1. La2Mg2Te5 [Pm]: r2SCAN+rVV10 volume 34 Å³ per atom
2. RbPaN2 [R-3m]: r2SCAN volume 19 Å³ per atom